compound	system	method	remark	quadrupole coupling C_Q of ¹⁷O [MHz]	field-gradient asymmetry η
amorphous InGaZnO4 with a low mass density of 5.24 g cm⁻³	O atom (neighbours Zn at 1.88 Å (which has 4 O), Zn at 1.93 Å (4 O), In at 2.01 Å (5 O); 2.99 Å from the defect) at an O vacancy holding one H (charge +1; as H on metal; the missing O was bonded to 2 In and 2 Zn; nearest metals In at 2.2 Å, Zn at 2.3 Å, Zn at 3.2 Å, In at 3.3 Å and Ga at 3.5 Å)	r2SCAN	such values missed their lab check; a learned potential made the glass; includes a lasting rearrangement of the glass	5.55	0.40